DFT results

Formula & Symmetry & Case & Theory & Remark & Result \\
\hline
amorphous InGaZnO$_{4}$ (a-InGaZnO$_{4}$) & - & O atom (bonded to 1 In, 1 Ga and 2 Zn; to 1 In, 1 Ga and 1 Zn without the defect; 2.60 Å from the defect) at interstitial H (charge -1; as a hydroxyl; nearest metals Ga at 2.4 Å, In at 2.5 Å, In at 2.7 Å, In at 2.9 Å and In at 3.1 Å) & r2SCAN & not checked against measurements; a learned potential made the glass; metals trap two of the electrons, and in HSE06 such forms are almost never as stable as charge +1; includes a lasting rearrangement of the glass; without the cell's charged background, about 0.2 eV higher per unit of positive charge; with the core hole its sign may differ & initial-state ΔBE(O 1s) vs. the O mean in the defect-free film -0.39 eV; initial-state O 1s core-level shift (CLS) from the same atom's binding energy in the pristine structure -0.20 eV \\
a-SiO$_{2}$ with a surface OH coverage of 4.1 per nm² & - & RuO4 adsorbed on a full inhibitor layer of 2,2,6,6-tetramethyl-3,5-heptanedione (enol) (bound by Hthd + OH* → C11H19O2* + H2O; 1.4 per nm²), 1.45 nm² supercell & r²SCAN+rVV10 & not checked against measurements; one patch of a glass that a learned potential made; the reference layer relaxed to a lower form; the slab has a lower form & E$_{ads}$ of the molecule (negative = bound) -0.50 eV \\
the reaction COH* → OH* + C* on Cu(111) & - & - & optB88-vdW//rev-vdW-DF2 & the same calculation in rev-vdW-DF2 missed its lab check & forward barrier E$_{a}$,fwd, referenced to the adsorbed reactant 2.13 eV \\
monoclinic-phase (001) HfO$_{2}$ on top of a-SiO$_{2}$ & - & O atom (bonded to 1 Si at 1.71 Å and 2 Hf at 2.08 to 2.12 Å; 2.0 Å from the defect's centre; 0.1 Å into the monoclinic HfO2 from the interface) at an O vacancy (charge -1; spin moment 1 μB; 0.2 Å into the monoclinic HfO2 from the interface) in a stack & HSE06 ΔSCF & atoms' shifts narrowly missed their lab check; one small model of the interface; the mean of any spin-split line & O 1s core-level shift relative to the mean binding energy inside the defect-free monoclinic HfO$_{2}$ -0.17 eV \\
S vacancy near the interface of amorphous SiO$_{2}$ on single-layer MoS$_{2}$ & - & depth 1.5 Å in the MoS$_{2}$ monolayer from interface 2, 3 Mo neighbours & HSE06+D3(BJ) & one site in one model; shallow levels aren't counted; a nearby site is lower; the defect moves or rebonds away from this site; a broken-symmetry spin state & thermodynamically stable charge state for a Fermi energy at the VBM of single-layer MoS$_{2}$ 1 e; lowest-energy charge state when the Fermi level is at the conduction band edge of the MoS$_{2}$ monolayer -1 e \\
wurtzite CoO(0001) with 5.7 bridging OH per nm² (a model of cobalt's native oxide) & - & reaction O-H* + Mo(NMe2)4 → O-Mo(NMe2)3* + HNMe2 (Mo(NMe2)4 = tetrakis(dimethylamido)molybdenum), 1.40 nm² cell & rev-vdW-DF2//r²SCAN+rVV10 & not checked against measurements; this method nearly closes the oxide's gap & final-state energy with products adsorbed, relative to reactants at infinite separation -2.00 eV; ΔE$_{r}$ for non-interacting reactants going to non-interacting products -1.41 eV; byproduct desorption energy, E$_{des}$ 0.60 eV \\
reaction Mo(CH2CHCH2)Cp(CO)2* → Mo(cyclo[CCHCHCHCH])(CH2CHCH2)(CO)2* + H* on Mo(110) precovered with 2.9 CH2CHCH2 per nm² & - & surface cell area 1.75 nm² & harmonic transition-state theory on rev-vdW-DF2 & this method missed its lab check on clean surfaces' barriers; the layer rearranges into a higher form than its reference, and a lower one may exist; an adsorbed state may be short-lived; the search may have missed a lower arrangement of the layer; may be too fast, as any rise to the separated fragments isn't counted & log10 of the forward rate constant in s⁻¹ at 200 °C 2.6; log10 of the forward rate constant in s⁻¹ at 300 °C 4.3; log10 of the forward rate constant in s⁻¹ at 400 °C 5.4 \\
wurtzite BeO & P63mc & P on Be's site, charge +3, no free-carrier scattering, 1e20 defects/cm³, averaged over directions & PBEsol (partly with r²SCAN force constants) + T-matrix and Boltzmann transport & the same calculation in r2SCAN missed its lab check on dopants that give free carriers; from a small supercell, whose images affect the defect strongly; the force constants are rough & κ$_{lat}$ at 300 K with the defects modeled as pure mass disorder 232 W m-1 K-1 \\
wurtzite AlN & P63mc & interstitial N, charge +2, spin 1/2, about C1 symmetry & DD-PBE0 on HSE06 geometries & - & sum of Al atomic spin populations 0.08 electrons; sum of N atomic spin populations 0.92 electrons \\
the gas-phase reaction CH3C(O)OH + Si(OH)(OSiH3)3 → H2O + Si(OSiH3)3(OC(O)(CH3)) & - & second reactant: a molecular model of a lone silanol; surface modeled: silica & PBE0-D3(BJ)//ωB97X-D3(BJ) & not checked against measurements & enthalpic barrier at 298 K from infinitely separated reactants along the singlet reaction path 19.6 kJ/mol \\
amorphous In-Ga-Zn oxide (In:Ga:Zn = 2:2:1) & - & Ga atom (bonded to 5 O; 2.74 Å from the defect) at interstitial H (charge -1; as H on metal; nearest metals Ga at 1.6 Å, In at 1.9 Å, Ga at 2.7 Å, Zn at 3.1 Å and Ga at 3.2 Å) & LAK on r²SCAN geometries & such values missed their lab check; a learned potential made the glass; usually not the lowest form at this charge & C_Q(⁷¹Ga) -17.1 MHz \\
aqueous cleavage of the Ge-Ge bond of GeH2(GeH3)-GeH3 (a cluster model of germanium) by water (helped by ethylenediamine) & - & 3 additional explicit water molecules, 1 M etchant, direct pathway without adduct formation & ωB97M-V/SMD//B3LYP-D4 & this method missed its lab check; ωB97M-V's barriers for Ge and SiGe are far above those from measured etch rates & ΔG‡ at 25 °C (maximum rise in G from the reactants or any prior minimum) 129.3 kJ/mol; log10 of the per-bond transition state theory rate in s⁻¹ at 25 °C in 1 M etchant -9.9; decimal logarithm of the second-order Eyring rate coefficient per bond in dm³ mol⁻¹ s⁻¹ at 25 °C and infinite dilution -9.9 \\
ScAl7N8 & Cm & Sn on Al's site, an ordered alloy, on the 2a site with 4 N neighbours at a mean 1.91 Å & HSE06 & a charge may not be stable; a further charge may be stable; this method missed its lab check & q$_{min}$ (lowest stable charge state) -2 e \\
Ru(0001) with a quarter monolayer of atomic oxygen adsorbed at hcp hollows in a (2×2) arrangement & - & O atom (bonded to H and C; donating an H bond to O) of intact adsorbed EtCOOH, adsorption density 0.99 nm⁻² & r²SCAN+rVV10 & - & d_O-H 1.00 Å; d_O-C 1.31 Å; donated H-bond length (H···O) 1.63 Å; z coordinate relative to the highest non-hydrogen atom of the slab without adsorbate 2.2 Å \\
P21/c ZrO$_{2}$ co-doped with 3.12% Ga on the cation sublattice and 1.56% F on the anion sublattice & - & zero stress, one Zr$_{31}$GaO$_{63}$F special quasirandom structure (SQS) & r²SCAN+rVV10 & not checked against measurements & energy relative to the polar o-phase (Pca2_1) -32.4 meV per formula unit \\
Si (silicon) & - & (B$_{\mathrm{Si}}$ + C$_{\mathrm{i}}$) complex, charge +1, atom: Si with 1 C at 2.05 Å, 3 Si at 2.35 to 2.40 Å and 1 B at 2.65 Å, 2.0 Å from the defect & r²SCAN ΔSCF & such values missed their lab check; one k-point can split like atoms by about 0.3 eV; the frozen core may make Si's shifts 10 to 20% too large & Si 2p binding energy shift with respect to the pristine bulk 1.12 eV; Si 2p initial-state CLS vs. defect-free bulk 1.11 eV; screening contribution to the Si 2p binding-energy shift with respect to the pristine crystal 0.01 eV \\
OH-covered monoclinic HfO$_{2}$($\bar{1}$11) (2.3 terminal OH nm⁻², 2.3 bridging OH nm⁻²) & - & band of the O-H stretch of hydrogen-bonded OH bonded to two Hf (the 2nd highest in wavenumber of 3 such; one mode per cell) at the reacting site after the step (O)2HfCl2* + H2O → (O)2HfCl(OH)* + HCl (earlier: HfCl4 binds at O-H and loses Cl as HCl, then the grafted group loses Cl as HCl to another O-H), cell area 1.3 nm² & PBEsol & not checked against measurements; the product may have lower forms & IR band intensity per simulation cell (electric field along the surface normal) 30 km/mol \\
cleavage of the Si–O bond in SiH$_{3}$-OH by aqueous HF & - & 3 extra explicit H2O, [etchant] = 1 M, associative pathway & r²SCAN-D4/SMD//B3LYP-D4 & this method missed its lab check & Gibbs free energy of the reactant complex relative to the separated reactants at 25 °C 13.2 kJ/mol; ΔG for forming the first intermediate, an adduct, from the separate reactants at 25 °C 44.5 kJ/mol; relative Gibbs energy of the adduct INT2 (25 °C, separated reactants as zero) 11.9 kJ/mol; Gibbs energy ΔG of the post-reactive complex relative to the reactants at infinite separation (25 °C) 10.7 kJ/mol \\
dissociation step *Si(CH₃)₂ → *SiCH₃ + *CH₃ on the (111) facet of Ni & - & - & harmonic transition-state theory on r²SCAN+rVV10//rev-vdW-DF2 & the same calculation in rev-vdW-DF2 missed its lab check on barriers & log10 of the forward rate constant in s⁻¹ at 200 °C 6.8; log10 of the forward rate constant in s⁻¹ at 300 °C 7.7; log10 of the forward rate constant in s⁻¹ at 400 °C 8.4; log10 of the site-normalized backward rate constant in s⁻¹ at unit coverages, 300 °C 6.2 \\
reaction Mo(cyclo[CCHCHCHCHCH])(C6H6)* → Mo(C6H6)* + cyclo[CCHCHCHCHCH]* on Mo/N-terminated β-Mo2N(001) & - & - & RPBE//rev-vdW-DF2 & a much lower path may exist & forward barrier E$_{a}$,fwd, referenced to the adsorbed reactant 2.04 eV \\
clean Ag(111) & - & ordered monolayer of the phosphonic acid C12H27O3P (R-PO(OH)2 → RPO3H* + ½ H2, R = dodecyl), molecular coverage 3.97 nm⁻², 2 per periodic cell & rev-vdW-DF2 & this kind of calculation missed its lab check; such changes were mostly too negative & coating-induced work function change -0.60 eV \\
carbon adatom layer on the silicon-terminated CoSi$_{2}$(111) surface & - & surface cell area 1.12 nm² & rev-vdW-DF2 & not checked against measurements; the surface itself rearranges; lies above a mixture of thinner and denser layers in rev-vdW-DF2 & average formation energy per adsorbate at a coverage of 3.6 nm⁻², relative to gas-phase CH$_{4}$ and H$_{2}$ 2.66 eV; average formation energy per adsorbate at a coverage of 5.4 nm⁻², relative to gas-phase CH$_{4}$ and H$_{2}$ 2.66 eV; average formation energy per adsorbate at a coverage of 8.1 nm⁻², relative to gas-phase CH$_{4}$ and H$_{2}$ 2.58 eV \\
Al vacancy on Al/Ni-terminated D513 Ni2Al3(01-11) & - & unreconstructed surface, lowest-energy termination & RPBE + transition-state theory with r²SCAN vibrations & the same calculation in r2SCAN missed its lab check on pure metals' adatoms; its lowest form is Ni vacancy plus Ni on Al's site; a lower form of the defect may exist; this ideal face wouldn't be stable in equilibrium & log₁₀(D$_{⊥}$ / cm² s⁻¹) of the defect at 300 °C, perpendicular to [100] -13.3; log10 of the surface mass-transport diffusivity δD (cm³/s) at 100 °C across [100], stoichiometric crystal -44.5; log10 of the surface mass-transport diffusivity δD (cm³/s) at 300 °C across [100], stoichiometric crystal -31.9; log10 of the surface mass-transport diffusivity δD (cm³/s) at 400 °C across [100], stoichiometric crystal -28.4 \\
one Co atom on free-standing monolayer 1T-HfSe2 with one Se vacancy in the upper face & - & where it lands from above, in a periodic sheet of 47 atoms & HSE06+rVV10 on r²SCAN+rVV10 geometries & the spin state depends on the k-mesh & HOMO energy relative to the vacuum level on the atom's side -4.94 eV; lowest unoccupied eigenvalue aligned to the electrostatic vacuum potential on the atom's side -4.67 eV \\